Calculated properties

B1 ZrN, tantalum-for-zirconium substitution (TaZr)
functional: PBEsol
remark: not checked against measurements
change in formation energy at a hydrostatic volume change of -1.5%: -81 meV
change in formation energy at a hydrostatic volume change of +1.5%: 79 meV
change in formation energy at -2% biaxial strain in the (001) plane: -182 meV
change in formation energy at +2% biaxial strain in the (001) plane: 164 meV
change in formation energy at -1% strain under uniaxial stress along [100]: -37 meV
change in formation energy at +1% strain under uniaxial stress along [100]: 35 meV

wurtzite GaN [P63mc], As on N's site next to Zn on Ga's site, in its lowest form at each charge
functional: HSE06
remark: the spin is unsure; not checked against measurements
change in formation energy at a hydrostatic volume change of -1.5% (charge +1, Fermi level at the valence band top): 312 meV
change in formation energy at a hydrostatic volume change of +1.5% (charge +1, Fermi level at the valence band top): -305 meV
change in formation energy at -2% biaxial strain in the (001) plane (charge +1, Fermi level at the valence band top): 500 meV
change in formation energy at -1% strain under uniaxial stress along [100] in the most favourable orientation (charge +1, Fermi level at the valence band top): 73 meV
change in formation energy at +1% strain under uniaxial stress along [100] in the most favourable orientation (charge +1, Fermi level at the valence band top): -132 meV

α-Al2O3, hafnium–vacancy defect pair (HfAl–VAl), in its lowest form at each charge
functional: HSE06
remark: not checked against measurements
change in formation energy at a hydrostatic volume change of -1.5% (charge -2, Fermi level at the valence band top): 334 meV
change in formation energy at a hydrostatic volume change of +1.5% (charge -2, Fermi level at the valence band top): -340 meV
change in formation energy at -2% biaxial strain in the (001) plane (charge -2, Fermi level at the valence band top): 277 meV
change in formation energy at +2% biaxial strain in the (001) plane (charge -2, Fermi level at the valence band top): -830 meV
change in formation energy at -1% strain under uniaxial stress along [100] in the most favourable orientation (charge -2, Fermi level at the valence band top): 1 meV
change in formation energy at +1% strain under uniaxial stress along [100] in the most favourable orientation (charge -2, Fermi level at the valence band top): -172 meV

HfSiO4 [I41/amd], F on O's site next to Ti on Hf's site, in its lowest form at each charge
functional: HSE06
remark: the supercell may bias an open shell's anisotropy; not checked against measurements
change in formation energy at a hydrostatic volume change of -1.5% (charge -1, Fermi level at the valence band top): 124 meV
change in formation energy at a hydrostatic volume change of +1.5% (charge -1, Fermi level at the valence band top): -139 meV
change in formation energy at -2% biaxial strain in the (001) plane (charge -1, Fermi level at the valence band top): 211 meV
change in formation energy at +2% biaxial strain in the (001) plane (charge -1, Fermi level at the valence band top): -297 meV
change in formation energy at -1% strain under uniaxial stress along [100] in the most favourable orientation (charge -1, Fermi level at the valence band top): 21 meV
change in formation energy at +1% strain under uniaxial stress along [100] in the most favourable orientation (charge -1, Fermi level at the valence band top): -101 meV

beta-Si3N4 [P63/m, #176], magnesium–magnesium defect pair (MgSi–MgSi), in its lowest form at each charge
functional: HSE06
remark: the pair may not be bound; the supercell may bias an open shell's anisotropy; not checked against measurements
change in formation energy at a hydrostatic volume change of -1.5% (charge -3, Fermi level at the valence band top): 486 meV
change in formation energy at a hydrostatic volume change of +1.5% (charge -3, Fermi level at the valence band top): -490 meV
change in formation energy at -2% biaxial strain in the (001) plane (charge -3, Fermi level at the valence band top): 820 meV
change in formation energy at +2% biaxial strain in the (001) plane (charge -3, Fermi level at the valence band top): -970 meV
change in formation energy at -1% strain under uniaxial stress along [100] in the most favourable orientation (charge -3, Fermi level at the valence band top): 74 meV
change in formation energy at +1% strain under uniaxial stress along [100] in the most favourable orientation (charge -3, Fermi level at the valence band top): -211 meV

MgO, boron–lithium defect pair (BMg–LiMg), in its lowest form at each charge
functional: HSE06
remark: the supercell may bias an open shell's anisotropy; not checked against measurements
change in formation energy at a hydrostatic volume change of -1.5% (charge -1, Fermi level at the valence band top): 15 meV
change in formation energy at a hydrostatic volume change of +1.5% (charge -1, Fermi level at the valence band top): -24 meV
change in formation energy at -2% biaxial strain in the (001) plane in the most favourable orientation (charge -1, Fermi level at the valence band top): -113 meV
change in formation energy at -1% strain under uniaxial stress along [110] in the most favourable orientation (charge -1, Fermi level at the valence band top): -80 meV
change in formation energy at +1% strain under uniaxial stress along [110] in the most favourable orientation (charge -1, Fermi level at the valence band top): -97 meV

CuAu-I ordered In0.5Ga0.5As [P-4m2, #115], tantalum-for-gallium substitution (TaGa), an ordered alloy, in its lowest form at each charge
functional: HSE06
remark: not checked against measurements
change in formation energy at a hydrostatic volume change of -1.5% (charge +2, Fermi level at the valence band top): 71 meV
change in formation energy at a hydrostatic volume change of +1.5% (charge +2, Fermi level at the valence band top): -69 meV
change in formation energy at -2% biaxial strain in the (001) plane (charge +2, Fermi level at the valence band top): 252 meV
change in formation energy at +2% biaxial strain in the (001) plane (charge +2, Fermi level at the valence band top): -177 meV
change in formation energy at -1% strain under uniaxial stress along [100] of the tetragonal cell (charge +2, Fermi level at the valence band top): 137 meV
change in formation energy at +1% strain under uniaxial stress along [100] of the tetragonal cell (charge +2, Fermi level at the valence band top): 8 meV

beta-Ga2O3 [C2/m], Ca on Ga's site next to Mg on Ga's site, in its lowest form at each charge
functional: HSE06
remark: the pair may not be bound; not checked against measurements
change in formation energy at a hydrostatic volume change of -1.5% (charge -2, Fermi level at the valence band top): 284 meV
change in formation energy at a hydrostatic volume change of +1.5% (charge -2, Fermi level at the valence band top): -286 meV
change in formation energy at -2% biaxial strain in the (001) plane (charge -2, Fermi level at the valence band top): 574 meV
change in formation energy at +2% biaxial strain in the (001) plane (charge -2, Fermi level at the valence band top): -832 meV
change in formation energy at -1% strain under uniaxial stress along [100] (charge -2, Fermi level at the valence band top): 70 meV
change in formation energy at +1% strain under uniaxial stress along [100] (charge -2, Fermi level at the valence band top): -76 meV

4H-SiC, magnesium–fluorine defect pair (Mg_Si–F_i), in its lowest form at each charge
functional: HSE06
remark: not checked against measurements
change in formation energy at a hydrostatic volume change of -1.5% (charge -1, Fermi level at the valence band top): 351 meV
change in formation energy at a hydrostatic volume change of +1.5% (charge -1, Fermi level at the valence band top): -346 meV
change in formation energy at +2% biaxial strain in the (001) plane (charge -1, Fermi level at the valence band top): -750 meV
change in formation energy at -1% strain under uniaxial stress along [100] in the most favourable orientation (charge -1, Fermi level at the valence band top): 55 meV
change in formation energy at +1% strain under uniaxial stress along [100] in the most favourable orientation (charge -1, Fermi level at the valence band top): -172 meV

alpha-quartz GeO2, aluminum–vacancy defect pair (AlGe–VO), in its lowest form at each charge
functional: HSE06
remark: not checked against measurements
change in formation energy at a hydrostatic volume change of -1.5% (charge +1, Fermi level at the valence band top): -43 meV
change in formation energy at a hydrostatic volume change of +1.5% (charge +1, Fermi level at the valence band top): 43 meV
change in formation energy at -2% biaxial strain in the (001) plane (charge +1, Fermi level at the valence band top): -132 meV
change in formation energy at -1% strain under uniaxial stress along [100] in the most favourable orientation (charge +1, Fermi level at the valence band top): -92 meV
change in formation energy at +1% strain under uniaxial stress along [100] in the most favourable orientation (charge +1, Fermi level at the valence band top): -60 meV

ordered Hf0.5Zr0.5O2 [Pc, #7], nitrogen–strontium defect pair (NO–SrHf), an ordered alloy, in its lowest form at each charge
functional: HSE06
remark: the supercell may bias an open shell's anisotropy; not checked against measurements
change in formation energy at a hydrostatic volume change of -1.5% (charge 0): 338 meV
change in formation energy at a hydrostatic volume change of +1.5% (charge 0): -332 meV
change in formation energy at -2% biaxial strain in the (001) plane (charge 0): 446 meV
change in formation energy at +2% biaxial strain in the (001) plane (charge 0): -455 meV
change in formation energy at -1% strain under uniaxial stress along [100] (charge 0): 95 meV
change in formation energy at +1% strain under uniaxial stress along [100] (charge 0): -95 meV

α-quartz SiO2 [P3221, #154], aluminum–aluminum defect pair (AlSi–AlSi), in its lowest form at each charge
functional: HSE06
remark: the supercell may bias an open shell's anisotropy; not checked against measurements
change in formation energy at a hydrostatic volume change of -1.5% (charge +1, Fermi level at the valence band top): 65 meV
change in formation energy at a hydrostatic volume change of +1.5% (charge +1, Fermi level at the valence band top): -66 meV
change in formation energy at -2% biaxial strain in the (001) plane (charge +1, Fermi level at the valence band top): 245 meV
change in formation energy at +2% biaxial strain in the (001) plane (charge +1, Fermi level at the valence band top): -275 meV
change in formation energy at -1% strain under uniaxial stress along [100] in the most favourable orientation (charge +1, Fermi level at the valence band top): 24 meV
change in formation energy at +1% strain under uniaxial stress along [100] in the most favourable orientation (charge +1, Fermi level at the valence band top): -77 meV

ZnSe, copper-for-zinc substitution (CuZn), in its lowest form at each charge
functional: HSE06
remark: not checked against measurements
change in formation energy at a hydrostatic volume change of -1.5% (charge 0): -20 meV
change in formation energy at a hydrostatic volume change of +1.5% (charge 0): 19 meV
change in formation energy at -2% biaxial strain in the (001) plane in the most favourable orientation (charge 0): -72 meV
change in formation energy at +2% biaxial strain in the (001) plane in the most favourable orientation (charge 0): -64 meV
change in formation energy at -1% strain under uniaxial stress along [110] in the most favourable orientation (charge 0): -25 meV
change in formation energy at +1% strain under uniaxial stress along [110] in the most favourable orientation (charge 0): -17 meV

ZrSiO4 [I41/amd], F on O's site next to a vacancy of Zr, in its lowest form at each charge
functional: HSE06
remark: not checked against measurements
change in formation energy at a hydrostatic volume change of -1.5% (charge -1, Fermi level at the valence band top): 88 meV
change in formation energy at a hydrostatic volume change of +1.5% (charge -1, Fermi level at the valence band top): -142 meV
change in formation energy at -2% biaxial strain in the (001) plane (charge -1, Fermi level at the valence band top): -74 meV
change in formation energy at +2% biaxial strain in the (001) plane (charge -1, Fermi level at the valence band top): -229 meV
change in formation energy at -1% strain under uniaxial stress along [100] in the most favourable orientation (charge -1, Fermi level at the valence band top): -61 meV
change in formation energy at +1% strain under uniaxial stress along [100] in the most favourable orientation (charge -1, Fermi level at the valence band top): -98 meV

monoclinic HfO2 [P21/c], Sc on Hf's site next to Ta on Hf's site, in its lowest form at each charge
functional: HSE06
remark: the supercell may bias an open shell's anisotropy; not checked against measurements
change in formation energy at a hydrostatic volume change of -1.5% (charge -1, Fermi level at the valence band top): -12 meV
change in formation energy at a hydrostatic volume change of +1.5% (charge -1, Fermi level at the valence band top): 30 meV
change in formation energy at -2% biaxial strain in the (001) plane (charge -1, Fermi level at the valence band top): -7 meV
change in formation energy at +2% biaxial strain in the (001) plane (charge -1, Fermi level at the valence band top): 6 meV
change in formation energy at -1% strain under uniaxial stress along [100] (charge -1, Fermi level at the valence band top): 36 meV
change in formation energy at +1% strain under uniaxial stress along [100] (charge -1, Fermi level at the valence band top): -36 meV

hexagonal La2O3 [P-3m1, #164], fluorine–germanium defect pair (FO–GeLa), in its lowest form at each charge
functional: HSE06
remark: not checked against measurements
change in formation energy at a hydrostatic volume change of -1.5% (charge 0): 50 meV
change in formation energy at a hydrostatic volume change of +1.5% (charge 0): -67 meV
change in formation energy at -2% biaxial strain in the (001) plane (charge 0): -95 meV
change in formation energy at +2% biaxial strain in the (001) plane (charge 0): -44 meV
change in formation energy at -1% strain under uniaxial stress along [100] in the most favourable orientation (charge 0): -20 meV
change in formation energy at +1% strain under uniaxial stress along [100] in the most favourable orientation (charge 0): -16 meV

rhombohedral LaAlO3, nickel-for-aluminum substitution (NiAl), in its lowest form at each charge
functional: HSE06
remark: rough, as the host's stress is far from linear; not checked against measurements
change in formation energy at a hydrostatic volume change of -1.5% (charge +1, Fermi level at the valence band top): -16 meV
change in formation energy at a hydrostatic volume change of +1.5% (charge +1, Fermi level at the valence band top): 14 meV
change in formation energy at -2% biaxial strain in the (001) plane (charge +1, Fermi level at the valence band top): -19 meV
change in formation energy at +2% biaxial strain in the (001) plane (charge +1, Fermi level at the valence band top): 77 meV
change in formation energy at -1% strain under uniaxial stress along [100] in the most favourable orientation (charge +1, Fermi level at the valence band top): 72 meV
change in formation energy at +1% strain under uniaxial stress along [100] in the most favourable orientation (charge +1, Fermi level at the valence band top): 30 meV

cubic boron monoarsenide, B-site Cu, in its lowest form at each charge
functional: HSE06
remark: the spin is unsure; not checked against measurements
change in formation energy at a hydrostatic volume change of -1.5% (charge 0): 158 meV
change in formation energy at a hydrostatic volume change of +1.5% (charge 0): -155 meV
change in formation energy at -2% biaxial strain in the (001) plane in the most favourable orientation (charge 0): 126 meV
change in formation energy at +2% biaxial strain in the (001) plane in the most favourable orientation (charge 0): -405 meV
change in formation energy at -1% strain under uniaxial stress along [110] in the most favourable orientation (charge 0): 45 meV
change in formation energy at +1% strain under uniaxial stress along [110] in the most favourable orientation (charge 0): -145 meV

C [Fd-3m], B on C's site next to Ge on C's site, in its lowest form at each charge
functional: HSE06
remark: the pair may not be bound
change in formation energy at a hydrostatic volume change of -1.5% (charge -1, Fermi level at the valence band top): 556 meV
change in formation energy at a hydrostatic volume change of +1.5% (charge -1, Fermi level at the valence band top): -545 meV
change in formation energy at -2% biaxial strain in the (001) plane in the most favourable orientation (charge -1, Fermi level at the valence band top): 1170 meV
change in formation energy at +2% biaxial strain in the (001) plane in the most favourable orientation (charge -1, Fermi level at the valence band top): -1521 meV
change in formation energy at -1% strain under uniaxial stress along [110] in the most favourable orientation (charge -1, Fermi level at the valence band top): 268 meV
change in formation energy at +1% strain under uniaxial stress along [110] in the most favourable orientation (charge -1, Fermi level at the valence band top): -381 meV

GaAs, silicon–lithium defect pair (Si_As–Li_i), in its lowest form at each charge
functional: HSE06
change in formation energy at a hydrostatic volume change of -1.5% (charge 0): 42 meV
change in formation energy at a hydrostatic volume change of +1.5% (charge 0): -41 meV
change in formation energy at -2% biaxial strain in the (001) plane in the most favourable orientation (charge 0): 70 meV
change in formation energy at +2% biaxial strain in the (001) plane in the most favourable orientation (charge 0): -58 meV
change in formation energy at -1% strain under uniaxial stress along [110] in the most favourable orientation (charge 0): 14 meV
change in formation energy at +1% strain under uniaxial stress along [110] in the most favourable orientation (charge 0): -17 meV

m-ZrO2, niobium–hydrogen defect pair (Nb_Zr–H_i), in its lowest form at each charge
functional: HSE06
remark: the supercell may bias an open shell's anisotropy; not checked against measurements
change in formation energy at a hydrostatic volume change of -1.5% (charge +1, Fermi level at the valence band top): -41 meV
change in formation energy at a hydrostatic volume change of +1.5% (charge +1, Fermi level at the valence band top): 14 meV
change in formation energy at -2% biaxial strain in the (001) plane (charge +1, Fermi level at the valence band top): -40 meV
change in formation energy at +2% biaxial strain in the (001) plane (charge +1, Fermi level at the valence band top): -10 meV
change in formation energy at -1% strain under uniaxial stress along [100] (charge +1, Fermi level at the valence band top): -28 meV
change in formation energy at +1% strain under uniaxial stress along [100] (charge +1, Fermi level at the valence band top): 20 meV

rutile SnO₂ [P4₂/mnm], Re substitutional on Sn, in its lowest form at each charge
functional: HSE06
remark: the supercell may bias an open shell's anisotropy; not checked against measurements
change in formation energy at a hydrostatic volume change of -1.5% (charge +1, Fermi level at the valence band top): -82 meV
change in formation energy at a hydrostatic volume change of +1.5% (charge +1, Fermi level at the valence band top): 79 meV
change in formation energy at -2% biaxial strain in the (001) plane (charge +1, Fermi level at the valence band top): -172 meV
change in formation energy at +2% biaxial strain in the (001) plane (charge +1, Fermi level at the valence band top): 141 meV
change in formation energy at -1% strain under uniaxial stress along [100] (charge +1, Fermi level at the valence band top): -19 meV
change in formation energy at +1% strain under uniaxial stress along [100] (charge +1, Fermi level at the valence band top): 14 meV

bixbyite In2O3 [Ia-3], Ge on In's site next to Mg on In's site, in its lowest form at each charge
functional: HSE06
remark: not checked against measurements
change in formation energy at a hydrostatic volume change of -1.5% (charge 0): -247 meV
change in formation energy at a hydrostatic volume change of +1.5% (charge 0): 230 meV
change in formation energy at -2% biaxial strain in the (001) plane in the most favourable orientation (charge 0): -342 meV
change in formation energy at +2% biaxial strain in the (001) plane in the most favourable orientation (charge 0): 291 meV
change in formation energy at -1% strain under uniaxial stress along [110] in the most favourable orientation (charge 0): -83 meV
change in formation energy at +1% strain under uniaxial stress along [110] in the most favourable orientation (charge 0): 30 meV

InP, silicon–hydrogen defect pair (Si_In–H_i), in its lowest form at each charge
functional: HSE06
remark: the pair may not be bound
change in formation energy at a hydrostatic volume change of -1.5% (charge +2, Fermi level at the valence band top): 2 meV
change in formation energy at a hydrostatic volume change of +1.5% (charge +2, Fermi level at the valence band top): -4 meV
change in formation energy at -2% biaxial strain in the (001) plane in the most favourable orientation (charge +2, Fermi level at the valence band top): 108 meV
change in formation energy at +2% biaxial strain in the (001) plane in the most favourable orientation (charge +2, Fermi level at the valence band top): 189 meV
change in formation energy at -1% strain under uniaxial stress along [110] in the most favourable orientation (charge +2, Fermi level at the valence band top): 92 meV
change in formation energy at +1% strain under uniaxial stress along [110] in the most favourable orientation (charge +2, Fermi level at the valence band top): 23 meV

sinoite (Si2N2O), carbon–nitrogen defect pair (CN–NO), in its lowest form at each charge
functional: HSE06
remark: the supercell may bias an open shell's anisotropy; not checked against measurements
change in formation energy at a hydrostatic volume change of -1.5% (charge -1, Fermi level at the valence band top): 121 meV
change in formation energy at a hydrostatic volume change of +1.5% (charge -1, Fermi level at the valence band top): -120 meV
change in formation energy at -2% biaxial strain in the (001) plane (charge -1, Fermi level at the valence band top): 286 meV
change in formation energy at +2% biaxial strain in the (001) plane (charge -1, Fermi level at the valence band top): -289 meV
change in formation energy at -1% strain under uniaxial stress along [100] (charge -1, Fermi level at the valence band top): 76 meV
change in formation energy at +1% strain under uniaxial stress along [100] (charge -1, Fermi level at the valence band top): -84 meV

AlN, magnesium–magnesium defect pair (MgAl–MgAl), in its lowest form at each charge
functional: HSE06
remark: not checked against measurements
change in formation energy at a hydrostatic volume change of -1.5% (charge +1, Fermi level at the valence band top): 222 meV
change in formation energy at a hydrostatic volume change of +1.5% (charge +1, Fermi level at the valence band top): -222 meV
change in formation energy at -2% biaxial strain in the (001) plane (charge +1, Fermi level at the valence band top): 297 meV
change in formation energy at -1% strain under uniaxial stress along [100] in the most favourable orientation (charge +1, Fermi level at the valence band top): 15 meV
change in formation energy at +1% strain under uniaxial stress along [100] in the most favourable orientation (charge +1, Fermi level at the valence band top): -106 meV

sphalerite (ZnS), sodium–sodium defect pair (NaZn–NaZn), in its lowest form at each charge
functional: HSE06
remark: not checked against measurements
change in formation energy at a hydrostatic volume change of -1.5% (charge 0): 156 meV
change in formation energy at a hydrostatic volume change of +1.5% (charge 0): -168 meV
change in formation energy at -2% biaxial strain in the (001) plane in the most favourable orientation (charge 0): -44 meV
change in formation energy at +2% biaxial strain in the (001) plane in the most favourable orientation (charge 0): -295 meV
change in formation energy at -1% strain under uniaxial stress along [110] in the most favourable orientation (charge 0): -55 meV
change in formation energy at +1% strain under uniaxial stress along [110] in the most favourable orientation (charge 0): -77 meV

diamond cubic Si [Fd-3m], Bi on Si's site next to interstitial Si, in its lowest form at each charge
functional: HSE06
change in formation energy at a hydrostatic volume change of -1.5% (charge -1, Fermi level at the valence band top): 221 meV
change in formation energy at a hydrostatic volume change of +1.5% (charge -1, Fermi level at the valence band top): -219 meV
change in formation energy at -2% biaxial strain in the (001) plane in the most favourable orientation (charge -1, Fermi level at the valence band top): -282 meV
change in formation energy at +2% biaxial strain in the (001) plane in the most favourable orientation (charge -1, Fermi level at the valence band top): -842 meV
change in formation energy at -1% strain under uniaxial stress along [110] in the most favourable orientation (charge -1, Fermi level at the valence band top): -120 meV
change in formation energy at +1% strain under uniaxial stress along [110] in the most favourable orientation (charge -1, Fermi level at the valence band top): -233 meV

Ge, gallium–lithium defect pair (Ga_Ge–Li_i), in its lowest form at each charge
functional: HSE06
change in formation energy at a hydrostatic volume change of -1.5% (charge 0): 52 meV
change in formation energy at a hydrostatic volume change of +1.5% (charge 0): -50 meV
change in formation energy at -2% biaxial strain in the (001) plane in the most favourable orientation (charge 0): 92 meV
change in formation energy at +2% biaxial strain in the (001) plane in the most favourable orientation (charge 0): -86 meV
change in formation energy at -1% strain under uniaxial stress along [110] in the most favourable orientation (charge 0): 20 meV
change in formation energy at +1% strain under uniaxial stress along [110] in the most favourable orientation (charge 0): -24 meV

bixbyite Y2O3, aluminum–vacancy defect pair (AlY–VO), in its lowest form at each charge
functional: HSE06
remark: not checked against measurements
change in formation energy at a hydrostatic volume change of -1.5% (charge +2, Fermi level at the valence band top): -174 meV
change in formation energy at a hydrostatic volume change of +1.5% (charge +2, Fermi level at the valence band top): 157 meV
change in formation energy at -2% biaxial strain in the (001) plane in the most favourable orientation (charge +2, Fermi level at the valence band top): -220 meV
change in formation energy at +2% biaxial strain in the (001) plane in the most favourable orientation (charge +2, Fermi level at the valence band top): 287 meV
change in formation energy at -1% strain under uniaxial stress along [110] in the most favourable orientation (charge +2, Fermi level at the valence band top): -88 meV
change in formation energy at +1% strain under uniaxial stress along [110] in the most favourable orientation (charge +2, Fermi level at the valence band top): 14 meV